DFT results

Task: estimate the r2SCAN+D3(BJ) result for the (1 0 0) tetragonal Cd₂ZnSSe₂ surface [I4̄m2, tetragonal] (10.5 Å thick layer).
Answer: E_surf 0.54 J m⁻²